First-principles data

WC gives TiPtZn [P-3m1] a DOS near E<sub>F</sub> (about ±0.2 eV) of 0.385 states/eV per atom.
WC gives HfAuCu<sub>4</sub> [F-43m] a DOS near E<sub>F</sub> (about ±0.2 eV) of 0.523 states/eV per atom.
r2SCAN+rVV10 predicts that Co<sub>3</sub>Al<sub>2</sub>Ge<sub>2</sub> [Immm] has a DOS near E<sub>F</sub> (about ±0.2 eV) of 0.407 states/eV per atom.
DFT-PBEsol gives Zr<sub>3</sub>Nb<sub>3</sub>Ir<sub>2</sub> [Pmm2] (using the Ti<sub>3</sub>Nb<sub>3</sub>Ir<sub>2</sub> cell parameters) a DOS near E<sub>F</sub> (about ±0.2 eV) of 0.734 states/eV per atom.
optB88-vdW predicts that TaAu<sub>4</sub> [I4/m] has a DOS near E<sub>F</sub> (about ±0.2 eV) of 0.743 states/eV per atom.
SOGGA gives SnVAsO6 [P312] (remark: not the ground state) a DOS near E<sub>F</sub> (about ±0.2 eV) of 0.427 states/eV per atom, a spin polarization near the Fermi level of 81.76 % and a largest single-site spin moment (m<sub>max</sub>) of 1.433 μ_B.
HSEsol gives Ca<sub>2</sub>Al<sub>2</sub>In [Immm] a DOS near E<sub>F</sub> (about ±0.2 eV) of 0.517 states/eV per atom.
DFT-r2SCAN predicts that RbErTe<sub>2</sub> [R-3m] (using the KErTe<sub>2</sub> cell parameters) (remark: doubtful) has a DOS near E<sub>F</sub> (about ±0.2 eV) of 1.261 states/eV per atom.